Calculated properties

According to r2SCAN+SOC, a neutral Sr antisite on the La site (site 2 of 3) in SrLa3Au4 [P4/mmm] (32 atoms/cell) has a DOS within ~0.4 eV of EF of 0.706 states/eV per atom.
According to r²SCAN, a neutral Ti antisite on the Au site (next to 8 Au, 2 Ti and 2 Zr) in ordered Zr0.5Ti0.5Au3 [C2/m] (32 atoms/cell) has a DOS within ~0.4 eV of EF of 0.680 states/eV per atom.
At the GAM level, a neutral Mg vacancy (13-fold site) in Mg6YAg4 [P-6m2] (33-atom cell) shows a DOS within ~0.4 eV of EF of 0.453 states/eV per atom.
At the DFT-LDA level, a Ga atom occupying a Zn lattice site (6-fold site) in CaZn2 [P6_3/mmc] (1-in-24 replacement) shows a DOS within ~0.4 eV of EF of 0.452 states/eV per atom.
At the HISS level, a Sn atom occupying a Ge lattice site (next to 6 Ni and 3 Pd) in PdNiGe [P31m] (1-in-9 replacement) shows a DOS within ~0.4 eV of EF of 0.195 states/eV per atom.
At the GGA-PBEsol level, a Ta atom occupying a Mg lattice site in MgV2O4 [I4_1/amd] (1-in-4 replacement) (remark: not the ground state; doubtful: the cells may differ in a second way, such as a distortion that only some of them made, so their differences needn't come from the stated change) shows a DOS within ~0.4 eV of EF of 0.532 states/eV per atom.
According to vdW-DF, TaTi2C3 [P-3m1] has a DOS within ~0.4 eV of EF of 0.261 states/eV per atom.
According to GGA-PBEsol, a neutral Sb antisite on the Ca site in Ca2Pd4InSb3 [P-4m2] (30 atoms/cell) has a DOS within ~0.4 eV of EF of 0.461 states/eV per atom.